r2SCAN+U run on NiCr2O4 [Ima2] finished: energy separation to the next valence band of the same spin = 0.00 eV
r2SCAN+U run on chromium orthovanadate [#74] finished: energy separation to the next valence band of the same spin = 0.02 eV